Calculated properties

As measured, Ni0.75Pt0.25 (alloy) has a saturation moment per atom of 0.44 μB. When Ni3Pt [C2/m] is calculated with r2SCAN meta-GGA, the saturation magnetization is 0.64 T and the spin polarization at the Fermi level is -58 %.